Calculated properties

With GGA-PBEsol, we obtain for InFe₂Ti (P4/mmm) a density ρ of 8.445 g/cm3, a mean nearest-neighbour (NN) spacing of 2.600 angstrom, a unit-cell parameter a of 4.148 angstrom, a cell length c of 3.135 angstrom and a mean In-site bond distance (CN = 8) of 2.600 angstrom. With HSE, we obtain for ordered Zn₀.₂₅Cd₀.₃₇₅Hg₀.₃₇₅Se₀.₂₅Te₀.₇₅ (P1) a density ρ of 6.429 g/cm3, a mean nearest-neighbour (NN) spacing of 2.671 angstrom, a unit-cell parameter a of 8.634 angstrom, a lattice parameter b of 8.639 angstrom, a cell length c of 8.967 angstrom and a mean Zn-site bond distance (CN = 4) of 2.671 angstrom. With GGA-PBEsol, we obtain for UAuCu4 (F-43m) (+2.4% uniaxial strain along [001]) (remark: not the ground state) a density ρ of 13.15 g/cm3, a mean nearest-neighbour (NN) spacing of 2.588 angstrom, a distance from uranium to the closest atom in its first coordination shell of 2.902 angstrom, a d_max from U to its first coordination shell of 3.047 angstrom and a mean ε_trans of -0.774 %. With r2SCAN+D3(BJ), we obtain for SbTeSe₄ (C2) a density ρ of 5.818 g/cm3, a mean nearest-neighbour (NN) spacing of 2.791 angstrom, a unit-cell parameter a of 13.46 angstrom, a lattice parameter b of 7.762 angstrom, a cell length c of 12.54 angstrom and a lattice angle β of the conventional cell of 100.1 °. Calculations on AgRbSiCl₆ (P312) with GGA-PBEsol yield a density ρ of 2.787 g/cm3, a mean nearest-neighbour (NN) spacing of 2.392 angstrom, a unit-cell parameter a of 6.568 angstrom, a cell length c of 6.925 angstrom and an avg. 1NN shell distance (Cl site) of 2.224 angstrom. With r²SCAN, we obtain for MoTa₃O₈ (I4/mmm) a density ρ of 10.39 g/cm3, a mean nearest-neighbour (NN) spacing of 2.145 angstrom, a unit-cell parameter a of 4.962 angstrom, a cell length c of 9.953 angstrom and a mean Mo-site bond distance (CN = 8) of 2.147 angstrom. With r²SCAN, we obtain for Hf2CrN (P63/mmc) (remark: not the ground state) a density ρ of 11.38 g/cm3, a mean nearest-neighbour (NN) spacing of 2.416 angstrom, a unit-cell parameter a of 3.155 angstrom, a cell length c of 14.31 angstrom and a mean Hf-site bond distance (CN = 3) of 2.257 angstrom. Calculations on Zn3BeN2O (P4/mmm) with r²SCAN yield a density ρ of 5.843 g/cm3, a mean nearest-neighbour (NN) spacing of 1.838 angstrom, a unit-cell parameter a of 3.074 angstrom, a cell length c of 7.494 angstrom and an avg. 1NN shell distance (Zn site) of 2.164 angstrom. With GGA-PBEsol, we obtain for ordered Ba₀.₅Sr₀.₅ZrO₃ (R3m) a density ρ of 5.810 g/cm3, a mean nearest-neighbour (NN) spacing of 2.201 angstrom, a unit-cell parameter a of 5.873 angstrom, a cell length c of 14.45 angstrom and a mean Zr-site bond distance (CN = 6) of 2.081 angstrom. Calculations on V₃Sb (Cmcm) with r²SCAN yield a density ρ of 7.514 g/cm3, a mean nearest-neighbour (NN) spacing of 2.510 angstrom, a unit-cell parameter a of 5.752 angstrom, a lattice parameter b of 9.398 angstrom, a cell length c of 4.490 angstrom and a mean Sb-site bond distance (CN = 14) of 2.972 angstrom. With GGA-PBEsol, we obtain for AuFeCaSi₂ (I4̄m2) (remark: not the ground state) a density ρ of 6.937 g/cm3, a mean nearest-neighbour (NN) spacing of 2.557 angstrom, a unit-cell parameter a of 4.088 angstrom, a cell length c of 9.999 angstrom and a mean Au-site bond distance (CN = 4) of 2.421 angstrom. Calculations on Ni₂CrAlC (P4/mmm) with r²SCAN yield a density ρ of 6.373 g/cm3, a mean nearest-neighbour (NN) spacing of 2.049 angstrom, a unit-cell parameter a of 3.784 angstrom, a cell length c of 3.793 angstrom and a mean Cr-site bond distance (CN = 2) of 1.896 angstrom.